First-principles data

Zr₂N (P3̄m1, no. 164), point defect V_Zr[0], N-rich environment, 27 atoms per supercell by r²SCAN+SOC (remark: doubtful: it includes the strain energy of another functional's geometry) => ΔEf 1.70 eV
GeC (P2/m, no. 10), point defect V_Ge[0] (site 2 of 2), Ge-rich environment, 32 atoms per supercell by DFT (LDA) (remark: doubtful: it includes the strain energy of another functional's geometry) => ΔEf 3.20 eV
SrRh₂B₂N (I4/mmm, no. 139), point defect B_N[0], 30-atom supercell, elemental reference states by r²SCAN+SOC => ΔEf 3.22 eV
Mg₂NiCu₃ (R3̄m, no. 166), point defect Ni_Cu[0], 24-atom supercell, elemental reference states by rMS-RPBEl (remark: doubtful: it includes the strain energy of another functional's geometry) => ΔEf 0.00 eV
RbCuCl₃ (C2/c, no. 15), point defect V_Cu[0] (site 1 of 2), 40-atom supercell, elemental reference states by DFT-HSE06 (remark: doubtful: it includes the strain energy of another functional's geometry) => ΔEf 3.92 eV
TiMo₃Te₈ (P6̄m2, no. 187), point defect Tiᵢ[0], 36-atom supercell, elemental reference states by DFT (LDA) (remark: doubtful: it includes the strain energy of another functional's geometry) => ΔEf 0.65 eV
La₄Cu₃S₄O₄ (Fmm2, no. 42), point defect V_Cu[0] (site 1 of 2), 30-atom supercell, elemental reference states by DFT-PBEsol (remark: doubtful: it relaxed to a cell whose proportions differ from the given one's by over 8%) => ΔEf 0.94 eV
KCN₄HO₅ (Cc, no. 9), point defect V_N[0] (site 3 of 4), 24-atom supercell, elemental reference states by PET-OMat-S+D3(BJ) (machine-learned potential) => ΔEf 2.08 eV
Zr₂PtNi₃Si₄ (P4̄m2, no. 115), point defect Zr_Si[0] (site 2 of 3), 40-atom supercell, elemental reference states by DFT-HSE06 (remark: doubtful: it includes the strain energy of another functional's geometry) => ΔEf 2.28 eV
Ta2NbWS8 (Pmm2), neutral W-on-Ta antisite (site 2 of 2), 24-atom cell, from the pure elements by MS-B86bl (remark: doubtful: it includes the strain energy of another functional's geometry) => ΔEf 0.77 eV
Ta₃NbW₂C₃ (P3m1, no. 156), point defect Taᵢ[0], 36-atom supercell, elemental reference states by DFT-PBEsol => ΔEf 8.78 eV
Al₇P₃As₄ (P1, no. 1), point defect V_Al[0] (site 6 of 7), 28-atom supercell, elemental reference states by DFT-PBEsol (remark: doubtful) => ΔEf 4.25 eV